HSE06 (partly with r2SCAN force constants) + T-matrix run on ZB GaAs, substitutional C on the Ga site, charge +1 (remark: not checked against measurements; the defect's scattering is probably a little low; a weak resonance can come from the cell's size) finished: frequency of resonant phonon scattering = 3.7 THz
harmonic transition-state theory on rev-vdW-DF2 run on the reaction cyclo[C(CH3)(SiI3)CHCHCHCH]* → (MeCp)* + SiI3* on Si-terminated PtSi(011) (axes b < a < c) (remark: this method missed its lab check on barriers) finished: log10(k_1/s⁻¹), forward step, T = 200 °C = 3.1, log10(k_1/s⁻¹), forward step, T = 300 °C = 5.1, log10(k_1/s⁻¹), forward step, T = 400 °C = 6.5, log10 of the reactive sticking probability at 300 °C = 0.0
r2SCAN meta-GGA run on amorphous In-Ga-Zn oxide (In:Ga:Zn = 1:1:4), O atom (neighbours Zn at 1.95 Å (which has 3 O), Zn at 1.98 Å (4 O), Zn at 1.99 Å (4 O), In at 2.24 Å (6 O); 3.02 Å from the defect) at an O vacancy (charge +1; the missing O was bonded to 1 In and 2 Zn; nearest metals Zn at 1.6 Å, Zn at 1.7 Å, Zn at 2.7 Å, In at 3.0 Å and In at 3.1 Å) (remark: not checked against measurements; a learned potential made the glass; it may ionize in a larger cell; this form is never the stable one in HSE06) finished: contact hyperfine parameter for O-17 = -73.3 MHz, principal value of A(¹⁷O) with the smallest magnitude = -61.7 MHz, intermediate-magnitude principal component of the oxygen-17 hyperfine interaction = -61.9 MHz, ¹⁷O hyperfine coupling A_zz (largest-magnitude principal value) = -96.3 MHz
rev-vdW-DF2 run on HNMe2 adsorbed on Ir(111), with a quarter layer of O in fcc hollows (2×2), coverage 0.98 per nm², intact finished: shortest N(adsorbate)-Ir(surface) bond length = 2.23 Å
transition-state theory on HSE06-D3(BJ)//r2SCAN+rVV10 run on amorphous InGaZnO4 with 6.9 OH per nm², reaction O-TaCl4* + H2O → O-TaCl3(OH)* + HCl (co-reactant's ligand exchange; following O-H* + TaCl5 → O-TaCl4* + HCl; the grafted Ta is bonded to one O and one OH of the surface), 1.16 nm² cell (remark: r2SCAN+rVV10 missed its lab check on barriers; a higher saddle may lie on the way; one patch of a glass that a learned potential made) finished: log10(rate/s⁻¹) per free site from the gas at 1 Torr, 200 °C = -0.1, log10(rate/s⁻¹) per free site from the gas at 1 Torr, 300 °C = 0.4, log10(rate/s⁻¹) per free site from the gas at 1 Torr, 400 °C = 0.7
PBE0-D3(BJ)/SMD//B3LYP-D4 run on the aqueous cleavage of the Hf-O bond of Hf(OH)3-OHf(OH)3 (a cluster model of HfO2) by HF2⁻ with NH4⁺, 3 further explicit waters, etchant at 1 mol/L, its parts already together, an alternative to the lowest path found, a path on which the metal first binds the new group (remark: this method missed its lab check; the metal has fewer neighbors than in many solids, so may react far more easily than its film; the metal may hold too few waters; ωB97M-V's barriers on metals are below measured ones; forms with a further bridge, which can be much lower, were left out) finished: Gibbs free energy of activation ΔG‡ at 25 °C for the greatest climb from the reactants or any previously reached minimum = 74.9 kJ mol⁻¹
rev-vdW-DF2//r2SCAN+rVV10 run on otherwise clean Ge(001)-(2×1) with all first-layer atoms being Si, reaction H* + H* → H2(g) (recombinative desorption) at neighbouring atoms of two dimers in one row (Si-H and Si-H), 2.56 nm² cell (remark: r2SCAN+rVV10 missed its lab check on barriers; a bare dimer is flat rather than buckled in some state; a state with two lone dangling bonds may have a lower, spin-polarized form) finished: activation energy = 1.99 eV, reverse barrier from the adsorbed products = 0.17 eV
r2SCAN+rVV10 on rescaled rev-vdW-DF2 geometries run on outward diffusion of H at the Mo(110) surface, 1.8 H atoms/nm², from its most stable site 2.15 to 4.3 Å deep to that up to 2.15 Å deep finished: overall activation energy (no ZPE) = 0.38 eV
transition-state theory on r2SCAN+rVV10 run on a-HfO2 with a surface OH coverage of 6.7 per nm², reaction O-H* + Hf(MeCp)2Me2 → O-Hf(MeCp)2Me* + CH4 (Hf(MeCp)2Me2 = dimethylbis(methylcyclopentadienyl)hafnium) at a full inhibitor layer of bis(dimethylamino)dimethylsilane (bound by SiMe2(NMe2)2 + H* → SiC4H12N* + C2H7N; 1.7 per nm²), 1.19 nm² cell, gas at 10 Pa (remark: not checked against measurements; crowded by its periodic images; one patch of a glass that a learned potential made; with estimated vibrations) finished: common logarithm of the net per-site reaction rate in s⁻¹ at 150 °C, competition from other reactions ignored = -15.6, common logarithm of the net per-site reaction rate in s⁻¹ at 250 °C, competition from other reactions ignored = -13.2, common logarithm of the net per-site reaction rate in s⁻¹ at 350 °C, competition from other reactions ignored = -11.6
ωB97X-D3(BJ) run on gaseous Rh(NH2)2Cl(PF3) finished: molecular dipole moment = 4.88 D
r2SCAN+rVV10//rev-vdW-DF2 run on decomposition of surface-bound HCN to surface-bound CH and nitrogen adatom on Cu(111) (remark: not checked against measurements) finished: ΔE of reaction with adsorbates at infinite separation = 1.46 eV
r2SCAN meta-GGA run on S at the coincidence interface of Mo(110) with Si-terminated 3C-SiC(111), most stable interstitial site, one solute atom per 0.84 nm², matched at 6:5 surface cells, rotated by 19.5°, SiC strained by 2.3% and 0.2% (remark: not checked against measurements; an idealized interface, with no sites tried inside the SiC) finished: segregation energy from substitutional solution in bulk molybdenum (negative when the solute is bound) = -1.78 eV
rev-vdW-DF2 run on Al(CH3CH(CH2)CH3)Cp adsorbed on Al/Co-terminated CoAl(110) (remark: the program warned about an electronic state) finished: Bader net charge Q_ads = -0.32 e, work function shift on adsorption at 1 adsorbate per 1.6 nm² = -0.57 eV, harmonic ν_max of the adsorbate = 3045 cm-1
PBE0-D3(BJ)//ωB97X-D3(BJ) run on post-reactive complex for Al(CH3)2Cl + Al(C2H5)3 → Al(C2H5)(CH3)2 + Al(C2H5)2Cl (ligand exchange, gas phase), singlet (remark: not checked against measurements) finished: H(298 K) − ΣH(free reactants, 298 K) = -111.8 kJ mol⁻¹
transition-state theory on r2SCAN+rVV10 run on model native oxide of Cu: Cu2O(100), bridging OH coverage 5.6 per nm², reaction butanal → butanal* (bound by its C and its O), 1.43 nm² cell, gas at 10 Pa (remark: this method missed its lab check on sticking probabilities) finished: Arrhenius activation energy of the surface reaction starting from the adsorbed state at 250 °C = 0.77 eV, lg(A/s⁻¹) for the forward reaction of the adsorbed reactant, T = 250 °C = 11.7, log10 of the first-order rate constant for reaction of the adsorbed species, in s⁻¹, at 250 °C = 4.4, log10 of the backward rate constant (s⁻¹) at 250 °C = 4.5, log10 of forward reaction events per site per second at 250 °C, disregarding the reverse reaction = -1.9
r2SCAN+rVV10 run on methylated a-SiO2 (SiOCH model) with 2.8 Si-CH3 and 1.4 OH per nm², reaction Mo(MeCp)(CO)2(NO) → Mo(MeCp)(CO)(NO)* + CO (Mo(MeCp)(CO)2(NO) = dicarbonyl(methylcyclopentadienyl)(nitrosyl)molybdenum), 1.45 nm² cell (remark: this method missed its lab check on barriers; from a constrained structure, not a true saddle; one patch of a glass that a learned potential made; the slab may have a lower form) finished: ΔE‡ (from the adsorbed state) = 1.81 eV, transition-state level, with the zero of energy at the separated reactants = 0.98 eV
transition-state theory on optB88-vdW//r2SCAN+rVV10 run on amorphous Al2O3 with 7.2 OH per nm², MoO2Cl2 adsorbed on a full inhibitor layer of methanethiol (bound by MeSH + OH* → CH3S* + H2O; 4.5 per nm²), less one molecule per cell,, 1.11 nm² cell (remark: not checked against measurements; one patch of a glass that a learned potential made; the slab has a lower form; with estimated vibrations) finished: molecular desorption activation energy from the local Arrhenius slope at 400 °C = 1.37 eV, log10[k_des,mol (s⁻¹)] at 250 °C = 5.8, log10[k_des,mol (s⁻¹)] at 400 °C = 8.8, log10[k_des,mol (s⁻¹)] at 550 °C = 10.7
r2SCAN on r2SCAN+rVV10 geometries run on Sr-doped 180° (010) domain wall (Sr on the Hf site) in the polar orthorhombic Pca2_1 phase of HfO2, with the tetragonal pattern kept and the polar layers in register, charge -2, defect at (0, 0, 0) of the non-polar parent's cell, one defect per 53 Å² of wall (remark: not checked against measurements; uncorrected for its images' field, which can attract the wall) finished: abs(ΔE) between the two domains = 0.002 eV
ωB97M-V/C-PCM//B3LYP-D4 run on Ge–Si bond-breaking reaction with two HF in aqueous etching of SiGe, modeled by the Ge(SiH3)(OH)2-SiH3 cluster, 3 further explicit waters, etchant at 1 mol/L, its parts already together, direct path with no adduct (remark: this method missed its lab check) finished: G_rel of the reactant complex (RC) at 25 °C, with the infinitely separated reactants set to zero = 18.9 kJ mol⁻¹, G(TS1) − G(separated reactants) for Ge-F formation and Ge-Si cleavage at 25 °C = 162.3 kJ mol⁻¹, ΔG(separated reactants → intermediate) at 25 °C, with the bond cleaved and a new substituent on the central atom = 158.6 kJ mol⁻¹, Gibbs free energy of the product complex relative to the separated reactants at 25 °C = -16.4 kJ mol⁻¹
rev-vdW-DF2 run on SiCl2CH3 adsorbed on C49 TiSi2(021) with Si termination (a < c < b setting) (remark: this method missed its lab check) finished: energy of formation from CH4(g), SiH4(g), HCl(g) and H2(g) = -2.33 eV
rev-vdW-DF2 run on an adlayer of Cp on Si-terminated hexagonal MoSi2(10-11), 1.07 nm² cell finished: electron work function at a surface coverage of 3.7 nm⁻² = 4.11 eV, layer-averaged Bader charge of the adsorbates at a surface density of 3.7 nm⁻² = -1.09 e, electron work function at a surface coverage of 5.6 nm⁻² = 3.63 eV, layer-averaged Bader charge of the adsorbates at a surface density of 5.6 nm⁻² = -0.78 e
HSE06 on r2SCAN geometries run on AlN (space group P6_3mc), Sc substituting for Al at the I1 intrinsic stacking fault on (0001), charge 0 (remark: not checked against measurements) finished: E_seg at the site nearest the fault plane, negative for binding = -0.036 eV
r2SCAN ΔSCF on r2SCAN+rVV10 geometries run on Si(100)-(2×1), with one H on each dimer atom, surface Si atom (bonded to 3 Si, and to Cl of the adsorbate; level with the adsorbate-free surface's top heavy atom) beside the adsorbed product of the step Si-H* + MoCl5 → Si-Cl* + MoHCl4, coverage 0.85 per nm² (remark: the product may have lower forms) finished: Si 2p3/2 core ionization energy (relative to the vacuum level of the surface with no adsorbate, calibrated using one experimental peak) = 104.83 eV, Si 2p3/2 binding energy shift relative to the substrate peak = 0.98 eV, initial-state contribution to the Si 2p3/2 core-level shift relative to the substrate peak = 0.75 eV, final-state contribution to the Si 2p3/2 core-level shift relative to the substrate peak = 0.23 eV
a mean-field microkinetic model on rev-vdW-DF2 (worse than guessing on published processes) run on thermal atomic layer deposition of Ru on Ru(0001) using [RuCl2(CO)3]2, O3 and H2, pulsed in that order, doses: 10 Pa for 2 s then 100 Pa for 10 s then 100 Pa for 10 s, with 5 s purges (remark: this model missed its lab check; the model has no sink for the precursor's carbon, so any that stays limits growth; no sign that the precursor is stable; rests on which adsorbates are assumed to crowd each other; the film may be impure; by-products leave only because the model's crowding weakens their binding) finished: atomic layer deposition window, upper temperature (scanned 50–400 °C) = 325 °C
r2SCAN+rVV10 run on wurtzite ZnO(0001), hydroxylated at 5.6 bridging OH per nm², with Br substituted for 1.8 OH per nm², reaction OH(surface) + HBr(g) → Br(surface) + H2O(g), 1.08 nm² cell (remark: not checked against measurements; a rebuilt layer, which a real surface needn't reach; the polar slab has an unscreened field) finished: integral reaction energy at this coverage, averaged from zero coverage = -1.38 eV, interval-averaged reaction energy (coverage from 0.9/nm² to the current coverage) = -1.32 eV
ωB97M-V/SMD//B3LYP-D4 run on second transition state (TS2) in the mechanism by which HF cleaves the Ga–O bond of Ga(OH)F(H2O)-OGa(OH)2(H2O) (a cluster representing Ga2O3) in water, 3 further explicit waters, etchant at 1 mol/L, a path on which the metal first binds the new group; at this point: Ga-O breaks finished: Ga(central)–O(leaving) Wiberg index = 0.09, IAO partial charge of the central Ga = 1.42 e, IAO partial charge of the leaving oxygen atom = -0.85 e
RPBE on r2SCAN+rVV10 geometries run on one Y atom on defect-free freestanding single-layer 1T-TiS2 (remark: the same calculation in r2SCAN+rVV10 missed its lab check) finished: E_sheet + E_free atom − E_sheet+atom at the most stable site = 5.81 eV, energy at the penetration transition state, referenced to the free atom = -2.85 eV
r2SCAN+rVV10 with HSE06 band edges run on alpha-SnO (space group P4/nmm), substitutional H on the O site, in the growth that favours it most, with chemical potentials relative to the elements of -0.71 eV for H and -2.93 eV for O (remark: an unsure finite-size correction; not checked against measurements) finished: defect formation energy at the valence band maximum (q = +1) = 1.60 eV, midgap formation energy = 1.74 eV
PBEsol ΔSCF on r2SCAN geometries run on sandwich of non-crystalline Al2O3 between molybdenum (110) slabs enriched in oxygen by 6.2 atoms per nm², O atom (bonded to 4 Al at 1.79 to 2.13 Å; 3.4 Å into the amorphous Al2O3 from the electrode's outer plane) in a stack (remark: atoms' shifts narrowly missed their lab check; one small model of the interface; the stack has a lower, rebuilt form; the oxide's binding energies are probably too high) finished: Fermi-level-referenced O 1s binding energy (calibrated with one measured line) = 532.26 eV
r2SCAN+rVV10 run on wurtzite Al0.75Sc0.25N doped with Zr (18.8% of cation sites), charge-compensated by cation vacancies (6.25% of cation sites), stress-free, one quasi-random Al24Sc12Zr9N48 cell finished: effective CN of Al = 3.9, average first-shell bond length of Al = 1.918 Å, effective CN of Zr = 4.5, average first-shell bond length of Zr = 2.110 Å, effective CN of Sc = 4.3, average first-shell bond length of Sc = 2.110 Å
ωB97X-D3(BJ) run on gaseous InMe3(thf), name: trimethyl(tetrahydrofuran)indium finished: ZPE = 6.154 eV
r2SCAN meta-GGA run on amorphous 2:2:1 indium-gallium-zinc oxide, In atom (bonded to 5 O; 3.87 Å from the defect) at interstitial H (charge -1; as H on metal; nearest metals In at 1.9 Å, In at 1.9 Å, Zn at 3.0 Å, Ga at 3.3 Å and In at 3.4 Å) (remark: not checked against measurements; a learned potential made the glass; usually not the lowest form at this charge; without the cell's charged background, about 0.2 eV higher per unit of positive charge; with the core hole its sign may differ) finished: initial-state ΔBE(In 1s) vs. the In mean in the defect-free film = -0.58 eV, In 1s binding energy shift without final-state effects, relative to the same atom in the absence of the defect = -0.04 eV